{"compound": "tetragonal Mg2SnGeP4", "space_group": "I-42m", "method": "HSE", "theoretical least direct gap [eV]": 1.27}
{"compound": "tetragonal KSr2Ca2Ta3S12", "space_group": "I-42d", "method": "HSE", "theoretical least direct gap [eV]": 3.40}
{"compound": "monoclinic K3Si3B2O10Br", "space_group": "C2", "method": "HSE", "theoretical least direct gap [eV]": 6.41}
{"compound": "KYBeSe3", "space_group": "Cmcm", "method": "HSE", "theoretical least direct gap [eV]": 3.04}